MS2 run on YBiO2I2 (space group P4mm) finished: direction-averaged hole mass mh (harmonic mean) = 0.647 m_0